Computed values

Compound, System, Theory, Remark, Result
I* on Al-terminated RuAl(100) with O preadsorbed at a coverage of 13.0 nm⁻², slab area 1.07 × 10⁻¹⁴ cm² per cell, optB88-vdW//rev-vdW-DF2, the same calculation in rev-vdW-DF2 missed its lab check on clean surfaces; the surface itself rearranges; the layer rearranges into a lower form than its reference; the layer has a lower arrangement that the search missed; may include a further rebuilding of the surface, chemisorption or physisorption energy (negative if bound) -2.54 eV
fluorinated monoclinic HfO₂(1̄11) with a surface F density of 18.3 × 10¹⁴ cm⁻², "surface F atom (bonded to Hf, and to Mo of the adsorbate; level with the adsorbate-free surface's top heavy atom) beside intact adsorbed MoOCl4, areal coverage of 0.76 per square nanometer", r2SCAN+rVV10, "the surface is metastable, as it has a lower form", r(F-Hf) 1.94 Å; d(F–Mo_ads) 2.46 Å